crystal, symmetry, functional, result
Rh5ZrAs, "P4/mmm, no. 123", r²SCAN, mean Zr Bader volume 11.8 Å3; mean Rh Bader volume 16.5 Å3; mean As Bader volume 13.3 Å3
Ag2BaGeTe3Se, "P1, no. 1", r2SCAN+rVV10, compression modulus 29 GPa
RhRuMnSb, "F-43m, no. 216", r²SCAN, V/N 15.2 A^3/atom
Ga2CuNi3, "P-3m1, no. 164", r²SCAN, electronic DOS at the Fermi energy 0.51 per eV per atom
PdK2CsO2, "Pnnm, no. 58", r2SCAN+rVV10, V/N 23.7 A^3/atom
Pt4Cu3CaO12, "Im-3, no. 204", r²SCAN, size of the Cu NMR quadrupolar coupling C_Q 23.8 MHz; highest nuclear quadrupole resonance frequency of copper 12.3 MHz; principal EFG component V_zz at the O site -15.6 ×10²¹ V/m²; O-site field-gradient asymmetry parameter 0.74; size of the O NMR quadrupolar coupling C_Q 9.64 MHz; highest nuclear quadrupole resonance frequency of oxygen 2.66 MHz
Ga2Ca, "P63/mmc, no. 194", r²SCAN, real part ε_1 of the complex permittivity for 633 nm light 7.7; ε″(633 nm) 53
SnAlPt5, "P4/mmm, no. 123", r²SCAN, wavelength of the dip in R(λ) 540 nm; dip reflectivity R_dip 60 %
TaSrKS4, "P21/m, no. 11", r2SCAN+rVV10 shifted to the HSE06 gap, refractive index n for 589 nm light polarised almost normal to the a–b plane 2.22; n_b(589 nm) 2.27; n(589 nm) at 5° from the a axis 2.30
CrO5Se, "P-1, no. 2", r²SCAN, electron mass parallel to the c-axis 0.20 m_0; m_e* along [1−10] 20 m_0
Tl2SiS3, "C2/m, no. 12", r2SCAN+rVV10, mean net atomic charge of Tl from Bader analysis 0.64 e; mean net atomic charge of Si from Bader analysis 2.68 e; mean net atomic charge of S from Bader analysis -1.32 e
WTi4, "P21/m, no. 11", r²SCAN, magnetization M 0.00 Bohr magnetons per atom
Cr2AlYSr2O7, "Ima2, no. 46", r2SCAN+U, max. atomic-sphere spin moment m_s 2.76 μB; splitting between spin-up and spin-down bands averaged over the top 1 eV of filled states 0.010 eV; mean spin-splitting energy over the first 1 eV of the unoccupied bands 0.018 eV; energy by which the best altermagnetic configuration is favored over the best non-altermagnetic one -0.2 meV per magnetic atom
AlCuBaP2, "Cmme, no. 67", r²SCAN, principal EFG component V_zz at the P site -1.67 ×10²¹ V/m²; P-site field-gradient asymmetry parameter 0.56
Ti8CN4, "R-3m, no. 166", r²SCAN, ρλ figure of merit along the worst transport axis 17.3 ×10⁻¹⁶ Ω m²
C14H16F2O2, "P-1, no. 2", HSE, "theoretical smallest direct band-gap energy E_g,dir 5.37 eV; bandgap calculated with spin–orbit coupling (SOC) 5.29 eV"